DFT results

compound; symmetry; case; theory; result
B2 TiZn; -; +1.6% biaxial strain in the (001) plane; PET-MAD-S 1.6 (machine-learned potential); "energy relative to the unstrained cell 1.070 meV/atom; mean in-plane stress, positive in tension 0.795 GPa"
rhombohedral SnGe3Te4; No. 166; +1.6% biaxial strain in the (10-10) plane; PBEsol; "energy relative to the unstrained cell 4.256 meV/atom; mean in-plane stress, positive in tension 1.592 GPa"
Pt3PdSi4; Pm; +1.5% uniaxial strain along [100], other dimensions held; PET-OMAD-S (machine-learned potential); "energy relative to the unstrained cell 2.493 meV/atom; uniaxial stress, positive in tension 3.533 GPa"
AlB2-type HoB2; -; +1% biaxial strain in the (0001) plane; MACE-MPA-0 (machine-learned potential); "energy relative to the unstrained cell 2.970 meV/atom; mean in-plane stress, positive in tension 3.975 GPa"